Relaxed structures from a DFT study of interstitial Pd in Bi3SbTe6 (R-3m)

They can include metastable forms and reference structures, such as a clean host or a free molecule. Learned potentials proposed many of the starting structures, and made any amorphous part.

A periodic cell (Bi18PdSb6Te36, charge +1, net moment 1 μB), relaxed in DD-RSH-CAM:
61
Lattice="-4.3691 -2.5225 -10.4233 8.7383 5.045 -10.4233 0 -15.1351 0" pbc="T T T"
Sb 4.356 -7.568 -18.788
Bi 4.38 -0.052 -18.823
Te 4.354 -10.024 -17.087
Te 2.244 -6.328 -17.102
Te 2.072 1.197 -17.118
Te 4.372 -2.532 -17.044
Te 2.242 -8.802 -14.193
Te 6.505 -8.782 -14.185
Te 0.008 -5.052 -14.228
Te 4.36 -5.106 -14.172
Te 6.605 -1.225 -14.194
Te 4.378 2.529 -14.247
Te -0.008 -12.704 -14.139
Te 2.1 -1.222 -14.14
Bi 2.227 -11.345 -12.47
Bi 0.025 -7.564 -12.485
Sb 4.377 -7.555 -12.482
Bi 6.569 -3.764 -12.487
Bi 4.396 0.034 -12.471
Bi 6.569 3.792 -12.493
Bi -2.21 -11.342 -12.434
Bi -2.143 -3.819 -12.449
Bi 2.181 -3.811 -12.434
Sb 0.008 -15.129 -12.333
Te -2.195 -13.875 -10.41
Te 0.004 -10.097 -10.424
Te 4.376 -10.08 -10.44
Te -2.186 -6.302 -10.424
Te 2.185 -6.306 -10.425
Te 6.557 -6.309 -10.425
Te -0.006 -2.531 -10.409
Te 4.366 -2.514 -10.425
Te 2.185 1.262 -10.424
Te 6.566 1.263 -10.439
Sb 4.363 2.518 -8.511
Bi -0.026 -12.646 -8.379
Bi -2.199 -8.847 -8.363
Bi 2.19 -8.801 -8.416
Bi 6.513 -8.792 -8.401
Sb -0.007 -5.057 -8.366
Bi 4.345 -5.048 -8.365
Bi -2.198 -1.268 -8.356
Bi 2.144 -1.267 -8.38
Bi 6.581 -1.269 -8.417
Te -2.235 -11.386 -6.655
Te 2.269 -11.388 -6.708
Te 0.011 -7.506 -6.678
Te -2.134 -3.829 -6.664
Te 2.129 -3.81 -6.656
Te 4.379 0.091 -6.709
Te 4.363 -7.56 -6.622
Te -0.007 -0.006 -6.603
Pd 4.369 2.522 -5.215
Te -0.001 -10.079 -3.806
Te 0.016 -2.588 -3.762
Te 2.127 -6.284 -3.747
Te 2.3 1.327 -3.73
Sb 0.014 -5.043 -2.059
Bi -0.009 -12.559 -2.027
Te 0.001 -7.567 -0.002
Te 0.001 0.001 -0.002

A periodic cell (Bi18PdSb6Te36), relaxed in DD-RSH-CAM:
61
Lattice="-4.3691 -2.5225 -10.4233 8.7383 5.045 -10.4233 0 -15.1351 0" pbc="T T T"
Sb 4.364 -7.586 -18.815
Bi 4.364 -0.042 -18.823
Te 4.367 -10.027 -17.105
Te 2.253 -6.347 -17.107
Te 2.131 1.23 -17.106
Te 4.365 -2.535 -17.036
Te -0.018 -12.69 -14.18
Te 4.375 -12.607 -14.235
Te 2.241 -8.803 -14.178
Te 6.502 -8.794 -14.165
Te 4.371 -5.124 -14.167
Te 0.011 -5.048 -14.237
Te 2.106 -1.238 -14.182
Te 6.604 -1.227 -14.179
Bi 2.21 -11.35 -12.466
Bi 0.015 -7.552 -12.482
Sb 4.389 -7.573 -12.452
Bi -2.148 -3.8 -12.451
Bi 6.574 -3.78 -12.482
Bi 4.381 0.023 -12.468
Bi 6.556 3.785 -12.467
Sb 0.003 -15.132 -12.427
Bi -2.201 -11.329 -12.448
Bi 2.196 -3.811 -12.45
Te -2.177 -13.868 -10.422
Te 0.001 -10.09 -10.425
Te 4.364 -10.089 -10.429
Te -2.183 -6.307 -10.426
Te 2.185 -6.306 -10.425
Te 6.554 -6.304 -10.424
Te 0.006 -2.52 -10.423
Te 4.369 -2.521 -10.426
Te 2.187 1.263 -10.422
Te 6.549 1.257 -10.427
Bi -0.012 -12.635 -8.382
Bi -2.206 -8.834 -8.369
Bi 2.175 -8.8 -8.404
Bi 6.516 -8.813 -8.401
Bi 4.354 -5.062 -8.369
Sb -0.019 -5.041 -8.394
Bi -2.185 -1.262 -8.381
Bi 2.158 -1.262 -8.384
Bi 6.574 -1.285 -8.407
Sb 4.368 2.519 -8.4
Te -2.234 -11.384 -6.669
Te 2.258 -11.369 -6.664
Te -0.002 -7.487 -6.684
Te -2.131 -3.818 -6.683
Te 2.13 -3.81 -6.671
Te 4.391 0.072 -6.667
Te 4.358 -7.564 -6.613
Te -0.004 -0.002 -6.613
Pd 4.373 -12.605 -5.227
Te 0.005 -10.077 -3.814
Te 2.116 -6.265 -3.743
Te 0.004 -2.585 -3.744
Te 2.25 1.298 -3.738
Bi 0.007 -12.572 -2.027
Sb 0.004 -5.025 -2.032
Te 0.001 -7.567 -0.003
Te 0.001 0.001 -0.001

A periodic cell (Bi18PdSb6Te36, charge +4), relaxed in DD-RSH-CAM:
61
Lattice="-4.3691 -2.5225 -10.4233 8.7383 5.045 -10.4233 0 -15.1351 0" pbc="T T T"
Sb 4.341 -7.543 -18.773
Bi 4.405 -0.036 -18.808
Te 4.327 -10.012 -17.054
Te 2.226 -6.286 -17.121
Te 4.388 -2.528 -17.069
Te 2.052 1.183 -17.132
Te 4.427 2.555 -14.302
Te 2.276 -8.783 -14.202
Te 6.509 -8.754 -14.217
Te -0.003 -5.065 -14.202
Te 4.334 -5.07 -14.153
Te 6.64 -1.205 -14.203
Te 0 -12.785 -14.147
Te 2.034 -1.172 -14.148
Bi 2.283 -11.345 -12.511
Bi 0.028 -7.602 -12.464
Sb 4.364 -7.53 -12.496
Bi -2.17 -3.831 -12.467
Bi 6.538 -3.743 -12.465
Bi 4.424 0.082 -12.513
Bi 6.595 3.807 -12.528
Bi -2.228 -11.375 -12.438
Bi 2.144 -3.809 -12.439
Sb 0.006 -15.13 -12.26
Te 4.371 -10.067 -10.498
Te 6.573 1.25 -10.498
Te -2.203 -13.861 -10.351
Te 0.02 -10.124 -10.426
Te -2.178 -6.317 -10.425
Te 2.185 -6.306 -10.425
Te 6.549 -6.295 -10.424
Te 0 -2.545 -10.351
Te 4.35 -2.486 -10.424
Te 2.185 1.262 -10.424
Sb 4.364 2.519 -8.583
Bi -2.168 -8.867 -8.385
Bi 2.228 -8.802 -8.413
Bi 6.54 -8.781 -8.384
Sb 0.005 -5.083 -8.351
Bi 4.342 -5.009 -8.386
Bi 6.599 -1.238 -8.413
Bi -2.224 -16.417 -8.322
Bi -0.054 -12.694 -8.337
Bi 2.088 -1.266 -8.338
Te 2.335 -11.439 -6.7
Te 0.037 -7.543 -6.696
Te 4.371 0.174 -6.7
Te -2.269 -11.404 -6.646
Te 4.374 -7.545 -6.648
Te -2.138 -3.855 -6.631
Te 2.093 -3.828 -6.648
Te -0.056 -0.033 -6.547
Pd 4.369 2.522 -5.212
Te -0.019 -10.083 -3.781
Te 0.043 -2.6 -3.796
Te 2.145 -6.325 -3.729
Te 2.32 1.339 -3.717
Sb 0.03 -5.068 -2.074
Bi -0.032 -12.576 -2.042
Te 0.001 -7.567 -0.001
Te 0.001 0 -0.002

A periodic cell (Bi18PdSb6Te36, charge +3, net moment 1 μB), relaxed in DD-RSH-CAM:
61
Lattice="-4.3691 -2.5225 -10.4233 8.7383 5.045 -10.4233 0 -15.1351 0" pbc="T T T"
Sb 4.342 -7.542 -18.767
Bi 4.403 -0.046 -18.817
Te 2.038 -13.957 -17.138
Te 4.338 -10.016 -17.066
Te 2.233 -6.296 -17.097
Te 4.379 -2.524 -17.057
Te 4.407 2.545 -14.275
Te 2.258 -8.794 -14.204
Te 6.506 -8.765 -14.206
Te -0.002 -5.055 -14.215
Te 4.339 -5.079 -14.178
Te 6.622 -1.215 -14.206
Te 0.009 -12.761 -14.127
Te 2.061 -1.179 -14.128
Bi 2.269 -11.337 -12.483
Bi 0.023 -7.589 -12.481
Sb 4.361 -7.529 -12.504
Bi -2.16 -3.836 -12.456
Bi 6.547 -3.753 -12.483
Bi 4.425 0.067 -12.483
Bi 6.589 3.803 -12.517
Bi -2.226 -11.362 -12.433
Bi 2.156 -3.815 -12.435
Sb 0.009 0.006 -12.261
Te 4.379 -10.066 -10.476
Te 6.578 1.259 -10.475
Te -2.208 -13.87 -10.375
Te 0.015 -10.116 -10.425
Te -2.182 -6.31 -10.424
Te 2.186 -6.306 -10.425
Te 6.552 -6.301 -10.425
Te -0.008 -2.546 -10.374
Te 4.356 -2.496 -10.425
Te 2.185 1.261 -10.424
Sb 4.361 2.517 -8.584
Bi -0.055 -12.678 -8.365
Bi -2.176 -8.858 -8.367
Bi 2.215 -8.796 -8.416
Bi 6.531 -8.775 -8.395
Bi 4.347 -5.023 -8.368
Bi 2.101 -1.275 -8.366
Bi 6.597 -1.249 -8.417
Sb 0.01 -5.082 -8.344
Bi -2.218 -1.28 -8.333
Te 2.309 -11.432 -6.721
Te 0.032 -7.532 -6.671
Te 4.362 0.148 -6.721
Te -2.252 -11.396 -6.643
Te 4.373 -7.557 -6.635
Te -2.136 -3.847 -6.643
Te 2.113 -3.818 -6.644
Te -0.037 -0.022 -6.574
Pd 4.369 2.523 -5.213
Te -0.008 -10.086 -3.793
Te 2.138 -6.315 -3.752
Te 0.033 -2.596 -3.784
Te 2.332 1.346 -3.711
Sb 0.027 -5.07 -2.08
Bi -0.033 -12.565 -2.034
Te 0.001 -7.567 -0.002
Te 0.001 0.001 -0.002

A periodic cell (Bi18PdSb6Te36, charge +2, net moment 2 μB), relaxed in DD-RSH-CAM:
61
Lattice="-4.3691 -2.5225 -10.4233 8.7383 5.045 -10.4233 0 -15.1351 0" pbc="T T T"
Sb 4.345 -7.558 -18.785
Bi 4.399 -0.046 -18.824
Te 2.088 1.207 -17.153
Te 4.344 -10.021 -17.079
Te 2.239 -6.315 -17.104
Te 4.378 -2.528 -17.052
Te 4.4 2.542 -14.271
Te 2.253 -8.794 -14.192
Te 6.508 -8.772 -14.194
Te 0.001 -5.056 -14.22
Te 4.351 -5.096 -14.169
Te 6.618 -1.219 -14.194
Te -0.001 -12.745 -14.145
Te 2.068 -1.195 -14.145
Bi 2.265 -11.341 -12.478
Bi 0.025 -7.579 -12.474
Sb 4.373 -7.541 -12.485
Bi 6.557 -3.757 -12.475
Bi 4.419 0.065 -12.479
Bi 6.581 3.799 -12.506
Bi -2.225 -11.354 -12.441
Bi -2.158 -3.832 -12.448
Bi 2.163 -3.818 -12.443
Sb 0.001 0.002 -12.298
Te 4.37 -10.077 -10.467
Te 6.564 1.256 -10.467
Te -2.193 -13.867 -10.382
Te 0.011 -10.11 -10.425
Te -2.178 -6.316 -10.425
Te 2.185 -6.306 -10.425
Te 6.549 -6.296 -10.425
Te 0.001 -2.534 -10.382
Te 4.359 -2.502 -10.425
Te 2.185 1.262 -10.424
Sb 4.369 2.522 -8.545
Bi -0.049 -12.677 -8.37
Bi -2.187 -8.854 -8.375
Bi 2.208 -8.793 -8.408
Bi 6.529 -8.779 -8.402
Sb -0.003 -5.071 -8.363
Bi 4.345 -5.033 -8.376
Bi 2.105 -1.271 -8.371
Bi 6.596 -1.257 -8.41
Bi -2.209 -1.275 -8.343
Te -2.248 -11.392 -6.656
Te 2.301 -11.415 -6.703
Te 0.019 -7.516 -6.68
Te -2.137 -3.839 -6.656
Te 2.117 -3.818 -6.657
Te 4.372 0.133 -6.703
Te 4.37 -7.555 -6.63
Te -0.029 -0.018 -6.578
Pd 4.369 2.523 -5.214
Te -0.008 -10.084 -3.798
Te 0.027 -2.59 -3.771
Te 2.131 -6.296 -3.745
Te 2.284 1.318 -3.695
Sb 0.024 -5.054 -2.063
Bi -0.028 -12.566 -2.026
Te 0.001 -7.567 -0.002
Te 0.001 0.001 -0.002
